Relaxed structures from a DFT study of the aqueous cleavage of the Si-H bond of SiH(GeH3)2-H (a cluster model of SiGe) by acid hydrolysis with H3O⁺; 3 further explicit waters

They can include metastable forms and fragments. Learned potentials proposed many of the starting structures.

The reactants' complex (2 Ge, 17 H, 4 O and 1 Si atoms, charge +1, singlet), relaxed in B3LYP-D4 in a continuum of water:
24
pbc="F F F"
Ge 1.614 0.91 2.093
Si -0.17 -0.647 1.748
Ge 0.52 -2.663 0.66
H -1.228 0.002 0.935
O 1.596 0.238 -1.823
O -2.408 -1.015 -1.587
O -0.85 1.021 -1.902
O -1.252 2.787 -0.063
H 2.59 0.934 0.898
H 2.427 0.554 3.354
H 1.05 2.339 2.265
H -0.768 -0.993 3.067
H 1.555 -2.384 -0.45
H -0.694 -3.357 0.001
H 1.16 -3.647 1.66
H 2.057 0.675 -1.087
H 0.124 0.704 -1.854
H 1.633 -0.708 -1.6
H -1.963 -1.777 -1.179
H -2.741 -1.344 -2.438
H -1.005 1.706 -1.16
H -1.459 0.214 -1.758
H -0.58 2.762 0.64
H -1.208 3.689 -0.421

The products' complex (2 Ge, 17 H, 4 O and 1 Si atoms, charge +1, singlet), relaxed in B3LYP-D4 in a continuum of water:
24
pbc="F F F"
Ge 2.109 -0.711 -0.986
Si 0.969 -1.354 1.013
Ge -0.862 -2.83 0.562
H -3.15 0.157 1.794
O 0.422 0.091 1.707
O 1.497 3.115 -1.018
O -0.481 1.981 0.163
O -1.805 0.645 -1.58
H 3.137 0.404 -0.698
H 2.853 -1.932 -1.562
H 1.11 -0.198 -2.039
H 1.908 -1.999 1.971
H -0.328 -4.184 0.052
H -1.713 -3.08 1.824
H -1.781 -2.239 -0.528
H -0.067 0.043 2.546
H -0.126 1.286 0.807
H 0.32 2.428 -0.298
H 2.252 2.506 -1.09
H 1.836 3.88 -0.526
H -1.751 -0.297 -1.341
H -1.024 1.471 -0.545
H -2.574 -0.037 1.338
H -2.753 0.852 -1.567
